Simulation summary

Formula, Space group, System, Method, Result, experimental value
HfNi3O5, P2_1/c, -, r²SCAN+U, density 7.78 g/cm³; ΔE vs. competing phases 61 meV per atom, -
AlGe2N3, Pca21, -, r²SCAN+rVV10, density 4.73 g/cm³; ΔE vs. competing phases 78 meV per atom; cohesive energy (E_coh) 4.99 eV atom⁻¹, -
NaNi3O6, Pmm2, -, r²SCAN+U+rVV10, density 4.38 g/cm³; ΔE vs. competing phases 69 meV per atom, -
PtS2Sn, Pmc2_1, no spin, r²SCAN+rVV10, density 7.70 g/cm³; cohesive energy (E_coh) 4.42 eV atom⁻¹, -
As5Ba3LaW, P-1, -, r2SCAN meta-GGA, density 5.66 g/cm³; cohesive energy (E_coh) 4.40 eV atom⁻¹, -
Au4MoTe4, P6_3/mmc, -, r²SCAN+rVV10, density 10.69 g/cm³; ΔE vs. competing phases 192 meV per atom; cohesive energy (E_coh) 3.42 eV atom⁻¹; N(E_F) 0.38 per eV per atom, -
BaNNi, Pnma, -, DFT (PBEsol), density 5.95 g/cm³; ΔE vs. competing phases 46 meV per atom; N(E_F) 0.65 per eV per atom, -
CCrTi3, Cmcm, -, r2SCAN meta-GGA, density 4.82 g/cm³; ΔE vs. competing phases 133 meV per atom; cohesive energy (E_coh) 5.35 eV atom⁻¹; N(E_F) 0.70 per eV per atom, -
DyAl2PBr6, P3, -, r²SCAN+rVV10, density 4.10 g/cm³; ΔE vs. competing phases 99 meV per atom, -
F24Ga4H2K2Mg4NNaO2, P1, -, r2SCAN meta-GGA, density 3.00 g/cm³; cohesive energy (E_coh) 4.33 eV atom⁻¹, -
Al2Be3C3, C2/c, no spin, r²SCAN+rVV10, density 2.72 g/cm³; cohesive energy (E_coh) 5.46 eV atom⁻¹, -
Se5Sn3, P2_1/m, -, r²SCAN+rVV10, density 5.82 g/cm³; N(E_F) 0.24 per eV per atom, -
h-FeO3Sc, -, -, r²SCAN+U, density 4.44 g/cm³, -
CuInO, P-3, -, r2SCAN meta-GGA, density 7.93 g/cm³; ΔE vs. competing phases 109 meV per atom; cohesive energy (E_coh) 3.98 eV atom⁻¹; N(E_F) 0.14 per eV per atom, -
MnFe3In3GaO12, Cmcm, -, r²SCAN+U, density 5.99 g/cm³; ΔE vs. competing phases 36 meV per atom, -
AlAs3CdGe, P2_1, -, r²SCAN+rVV10, density 5.01 g/cm³; cohesive energy (E_coh) 3.33 eV atom⁻¹, -
P5SiTi2V, P2_1/m, -, r²SCAN+rVV10, density 4.40 g/cm³; ΔE vs. competing phases 95 meV per atom; cohesive energy (E_coh) 4.91 eV atom⁻¹; N(E_F) 0.33 per eV per atom, -
Ag2O6PaSb, R3, -, r2SCAN meta-GGA, density 7.56 g/cm³; ΔE vs. competing phases 121 meV per atom; cohesive energy (E_coh) 4.99 eV atom⁻¹, -
Al3O5Zn, R-3m, -, r2SCAN meta-GGA, density 4.19 g/cm³; ΔE vs. competing phases 99 meV per atom; cohesive energy (E_coh) 5.80 eV atom⁻¹; N(E_F) 0.05 per eV per atom, -
monoclinic GaSe2Tl, C2/c, -, r2SCAN meta-GGA, density 6.27 g/cm³; ΔE vs. competing phases -85 meV per atom; cohesive energy (E_coh) 3.19 eV atom⁻¹, density 6.4 g/cm³
OSi2Ti5, C2/m, -, r2SCAN meta-GGA, density 4.63 g/cm³; ΔE vs. competing phases 47 meV per atom; cohesive energy (E_coh) 5.67 eV atom⁻¹; N(E_F) 0.52 per eV per atom, -
HfO4Zn2, Cc, -, r2SCAN meta-GGA, density 7.34 g/cm³; ΔE vs. competing phases 52 meV per atom; cohesive energy (E_coh) 5.46 eV atom⁻¹, -
O4SiZn2, P4_122, -, r2SCAN meta-GGA, density 5.47 g/cm³; ΔE vs. competing phases 86 meV per atom; cohesive energy (E_coh) 4.89 eV atom⁻¹, "O4SiZn2 (willemite, R-3): density 3.9 g/cm³"
Cu5S4Se, I4/mmm, -, r²SCAN+rVV10, density 5.96 g/cm³; ΔE vs. competing phases 95 meV per atom; cohesive energy (E_coh) 3.74 eV atom⁻¹; N(E_F) 0.52 per eV per atom, -